First-principles data

Al$_{19}$Mn$_7$ [#164] by r2SCAN => atomic volume 15 Å³/atom